First-principles data

## VMoN2 [P-3m1, trigonal]
MACE-MPA-0 (machine-learned potential) results
volume: 9.5 Å³ per atom